Computed values

With r2SCAN meta-GGA, we obtain for a neutral Si vacancy in TiGeSi2O8 (space group Immm) (36-atom cell, from the pure elements) an energy of formation of 14.6 eV. Calculations on tetragonal Cu₂TlTe₂(101) (space group I4/mmm) (11.7 Å thick film) with DFT (PBE) yield a γ_surf of 0.2 J/m².